{"formula": "orthorhombic ZrI3", "sg": "Pmmn", "xc": "r2SCAN+D4", "mass density [g/cc]": 4.93, "formation energy with respect to competing phases [meV/atom]": -57, "expt.": "ZrI3 (phase not stated): density = 5.18 g/cm³"}
{"formula": "orthorhombic TaNbCo", "sg": "Fmmm", "xc": "r2SCAN meta-GGA", "magnetic moment per atom [μB/atom]": 0.00}